Simulation summary

Ba2ZrTiN4 in P4mm
functional: r²SCAN+rVV10
electron band mass: 0.33 m₀

Cs<sub>2</sub>LiAlH<sub>6</sub> in Fm-3m, in the Rb<sub>2</sub>LiAlH<sub>6</sub> lattice
functional: DFT-HSE06
electron band mass: 0.44 m₀

TaV<sub>2</sub>MoO<sub>6</sub> in R3, under biaxial strain of -0.8% in the (0001) plane
functional: DFT-r2SCAN
remark: doubtful
N(E) within ~0.2 eV of E<sub>F</sub>: 0.416 states/eV per atom
near-E<sub>F</sub> spin polarization: 99.98 %
largest atomic spin magnetic moment: 1.939 μ_B
E(ε) − E(0): -15.35 meV atom⁻¹
average in-plane stress (σ<sub>xx</sub> + σ<sub>yy</sub>)/2 (tensile > 0): -2.045 GPa

PtV<sub>2</sub>S<sub>6</sub> in C2/m, pressure: 3 GPa
functional: r²SCAN+D3(BJ)
theoretical E<sub>g</sub>: 0.00 eV

Ag<sub>2</sub>HgSiS<sub>3</sub>Te in Cm
functional: PET-OMAD-S (machine-learned potential)
remark: without LO-TO splitting
top zone-centre optical mode: 492 cm-1

Mg<sub>2</sub>Al<sub>2</sub>CdS<sub>6</sub> in C2/m
functional: DFT-PBEsol
cell volume per atom: 18.2 Å³ per atom

CdSiCl<sub>6</sub> in R-3
functional: DFT-HSE06
enthalpy of formation: -1.01 eV/atom

AgAlOSe in P4/nmm
functional: rev-vdW-DF2
enthalpy of formation: -1.09 eV/atom

YGe<sub>3</sub> in I4/mmm, in the YSi<sub>3</sub> lattice
functional: DFT-r2SCAN
bulk modulus K: 131 GPa

C<sub>4</sub>H<sub>8</sub>N<sub>2</sub>O<sub>4</sub> in C2/m, +1.2% shear, axes [100] and [010]
functional: DFT (LDA)
theoretical E<sub>g</sub>: 2.80 eV

Cd<sub>3</sub>LaZr<sub>2</sub> in P4/mmm
functional: DFT-HSE06
N(E) within ~0.2 eV of E<sub>F</sub>: 0.835 states/eV per atom

wurtzite-kesterite Cu<sub>2</sub>ZnSiS<sub>4</sub>, under biaxial strain of -4.5% in the (001) plane
functional: DFT-r2SCAN
E(ε) − E(0): 36.66 meV atom⁻¹
average in-plane stress (σ<sub>xx</sub> + σ<sub>yy</sub>)/2 (tensile > 0): -7.030 GPa

CaCrO<sub>2</sub> in P4/mmm
functional: DFT-r2SCAN
remark: not the ground state
cell volume per atom: 12.1 Å³ per atom

Ba<sub>3</sub>HfMn<sub>2</sub>O<sub>9</sub> in P3m1
functional: PBEsol+U
magnetic moment: 0.00 μB/atom

TiVN<sub>2</sub> in C2/m, uniaxial strain ∥ [001]: +0.75%
functional: CHGNet 0.3.0 (machine-learned potential)
cell volume per atom: 9.3 Å³ per atom

C34H20F4O2 in P-1, at 4.5 GPa
functional: HSE06+D3(BJ)
remark: doubtful
harmonic average of the effective mass of holes over crystal directions: 1.392 m₀